Simulation summary

Compound  Space group  Case  Functional  Remark  E_surf [J/m2]
TaW3Si8  #65  (010) slab, 3.9 Å film  DFT (LDA)  doubtful: it includes the strain energy of another functional's geometry  2.74
galena (PbS)  Fm-3m  (110) surface, 10.4 Å film  DFT-PBEsol  -  0.55